## (101) surface of α-cristobalite SiO$_2$ with a single-silanol density of 4.9 nm⁻², C atom (in C2H5Cl3W; bonded to 2 H, C and W) of the adsorbed product of the step O-WCl4* + BEt3 → O-WEtCl3* + BEt2Cl (earlier: WCl5 binds at O-H and loses Cl as HCl), areal coverage of 0.61 per square nanometer
r²SCAN ΔSCF on r²SCAN+rVV10 geometries results
remark: not checked against measurements; the product may have lower forms
core-level C 1s binding-energy shift (relative to C bonded to 3 H and C in gaseous BEt3): -0.52 eV
initial-state part of the C 1s shift (relative to C bonded to 3 H and C in gaseous BEt3): 1.05 eV
final-state (screening) part of the C 1s shift (relative to C bonded to 3 H and C in gaseous BEt3): -1.57 eV

## W(110) (clean surface), C atom (in C5H5; bonded to H and 2 C, and to W of the surface; C-C 1.47 to 1.48 Å, C-surface W 2.36 Å; one of 2 alike) of the adsorbed product of the step CoCp2 → Co(C5H5)* + C5H5*, areal coverage of 0.88 per square nanometer
r²SCAN ΔSCF on r²SCAN+rVV10 geometries results
remark: not checked against measurements; the product may have lower forms
shift in C 1s core ionisation energy (binding energy plus adsorbate-free surface work function) relative to carbon attached to 4 H in CH$_4$ gas: -1.72 eV
C 1s binding-energy shift excluding final-state relaxation, with the pre-adsorption surface work function added (reference: C bonded to 4 H in gas-phase CH$_4$): 2.56 eV
final-state (FS) term of the C 1s CLS (ref. C bound to 4 H in CH$_4$ gas, adsorbate-free surface WF added): -4.28 eV